Within optB88-vdW//rev-vdW-DF2, the reaction AlH(CH3)2Cl* + Rh(PF3)2* → Al(CH3)2Cl* + RhH(PF3)2* on Al/Rh-terminated RhAl(110) (remark: the same calculation in rev-vdW-DF2 missed its lab check; a bond is so stretched that an adsorbate may be little more than its pieces; the barrier may be far too high, as the path may not begin at the reactant's lowest pose; only an estimate, as no saddle converged) is found to have an activation energy relative to the separately adsorbed reactants of 1.46 eV.
Within ωB97M-V//ωB97X-D3(BJ), the gas-phase dissociative ionization e⁻ + Ti(allyl)Cl3 → Ti(allyl)Cl2 + Cl⁺ + 2 e⁻ (remark: not checked against measurements) is found to have a thermodynamic energy threshold E_thr at 0 K of 16.32 eV.
A C atom (bonded to 3 H and Pt; C-Pt 2.10 Å) of intact adsorbed Pt(MeCp)Me3 on clean Si(100)-p(2×2) with buckled dimers (coverage 0.85 per nm²) was studied in r2SCAN+rVV10 (remark: partly dissociated, with a bond stretched by over 18%; at best metastable, as a reacted form is lower), where its smallest bond length d(C–H) equals 1.09 Å, its largest bond length d(C–H) equals 1.10 Å and its height above the topmost non-hydrogen atom of the adsorbate-free surface equals 4.4 Å.
Within PBE0-D3(BJ), gaseous SbEt is found to have a d_Sb-C (central atom-ligand bond) of 2.175 Å, an IAO atomic charge at the Sb centre of 0.19 e and a net Bader charge on the Sb center of 0.31 e.
The B vacancy in cubic BAs (space group F-43m) (charge -3, no free-carrier scattering, 1e20 defects/cm³) was studied in HSE06 (partly with r2SCAN force constants) + T-matrix and Boltzmann transport (remark: the same calculation in r2SCAN missed its lab check on dopants that give free carriers; from a small supercell, whose images affect the defect strongly; a lower structure may have been missed; this charge state may not be the stable one), where its ⟨τph-def⁻¹⟩ at 1.5 THz equals 0.66 ns⁻¹, its ⟨τph-def⁻¹⟩ at 2 THz equals 2.3 ns⁻¹, its ⟨τph-def⁻¹⟩ at 3 THz equals 17 ns⁻¹, its ⟨τph-def⁻¹⟩ at 4 THz equals 120 ns⁻¹, its ⟨τph-def⁻¹⟩ at 6 THz equals 94 ns⁻¹ and its ⟨τph-def⁻¹⟩ at 8 THz equals 76 ns⁻¹.
the MnP-type NiSi(010) / 28.1 O atoms per nm² / MnP-type NiSi(010) junction (listed from the bottom up, close-packed rows parallel) was studied in r2SCAN (remark: an idealized interface; a lower structure may exist), where its Bader charge per area on the O (positive = electron loss) equals -47.3 e/nm².
Within HSE06, O at the N position in beta-Si3N4 (space group P6_3/m) (charge -2, spin 1/2, on the N site with 3 Si at a mean 1.74 Å, about C1 symmetry, nucleus: Si with 4 N at 1.71 to 1.74 Å, 5.1 Å from the atom with the most spin) (remark: this charge is never the stable one; the isotropic part lacks core polarization) is found to have an isotropic ²⁹Si hyperfine parameter A_iso of -29.3 MHz and an anisotropic ²⁹Si hyperfine constant b (A∥ = a + 2b) of -1.55 MHz.
Interstitial Cl diffusion in Ir (space group Fm-3m) was studied in RPBE on rescaled r2SCAN geometries (remark: not checked against measurements; the small cell strains the interstitial, raising its energy; the small cell strains the saddle, raising its energy), where its 3D migration energy barrier Em without zero-point correction equals 1.90 eV and its Em for 3D diffusion (incl. r2SCAN ZPE) equals 1.87 eV.
Within PBEsol ΔSCF on r2SCAN+rVV10 geometries, an N atom (bonded to N and O) of intact adsorbed N2O on RuAl(110) (clean surface) (coverage 1.00 per nm²) (remark: not checked against measurements; at best metastable, as a reacted form is lower) is found to have a core-level N 1s binding-energy shift (relative to N bonded to N and O in gaseous N2O, after adding the adsorbate-free surface's work function) of -8.26 eV.
Within r2SCAN+rVV10, a freestanding (010)-oriented nonpolar Pbcn ZrO2 thin film with a thickness of 4 cation layers (indexed on a 5.0 × 5.6 × 5.2 Å cell, bare) (remark: not checked against measurements; the Pbcn crystal isn't quite a minimum; it may have no barrier to the lower form; only metastable) is found to have a mean d(M–O_2c) at the surface of 2.01 Å, an average Bader charge of 2-fold coordinated surface O of -1.27 e, a mean d(M–O_3c) at the surface of 2.05 Å and an average Bader charge of 3-fold coordinated surface O of -1.29 e.
Ru substituting for one Co atom at a depth of 0.9 Å in Co/Si-terminated CoSi(100) was studied in rev-vdW-DF2, where its Δz of Ru from the topmost clean-surface atoms (positive outward) equals -0.78 Å, its off-center displacement of Ru equals 0.08 Å, its Ru–Si nearest-neighbour distance equals 2.38 Å, its Ru–Co nearest-neighbour distance equals 2.73 Å, its atoms-in-molecules (AIM) charge of ruthenium equals -0.88 e and its maximum relaxation distance of any host atom equals 0.10 Å.
Substitutional S in cubic diamond (C) (charge 0, atom: S with 4 C at 1.71 to 1.74 Å, part of the defect) was studied in PBEsol ΔSCF on r2SCAN geometries (remark: such values missed their lab check, which had only other elements), where its ΔEB(S 2p) relative to S_C (q = +2) equals -4.91 eV.
Tricarbonyl(2,3-dimethylbutadiene)ruthenium adsorbed on a full inhibitor layer of butanal (bound by butanal → C4H7O* + ½ H2; 3.8 per nm²), less one molecule per cell, on clean ruthenium (0001) surface (1.57 nm² cell) was studied in transition-state theory on rev-vdW-DF2//r2SCAN+rVV10 (remark: not checked against measurements; it binds more strongly between the inhibitors; with estimated vibrations), where its log10 of the rate coefficient for molecular desorption in s⁻¹ at 150 °C equals 11.8.
Within ωB97M-V//ωB97X-D3(BJ), the IrO2I⁺ + I dissociation channel of the isolated, rearranged IrO2I2⁺ ion (remark: not checked against measurements) is found to have a ΔE_diss(0 K) of 1.49 eV.
Within PBEsol on HSE06 geometries, B at the Ga position next to the N self-interstitial in hexagonal GaN (charge 0, spin 1/2, about Cs symmetry, nucleus: Ga with 4 N at 1.91 to 2.01 Å, 2.41 Å from the atom with the most spin, mean of 2 alike) (remark: the isotropic part lacks core polarization) is found to have an isotropic hf interaction constant a of ⁶⁹Ga of 85.0 MHz and a dipolar hyperfine coupling T(⁶⁹Ga) (A∥ = A_iso + 2T) of 8.92 MHz.
Within rev-vdW-DF2, the elementary step SiFN(CH3)2* + * → N(CH3)2* + SiF* on tetragonal WSi2(112) with Si termination (remark: this method missed its lab check; the surface itself rearranges) is found to have an activation energy (Ea) relative to the adsorbed reactant state of 0.11 eV.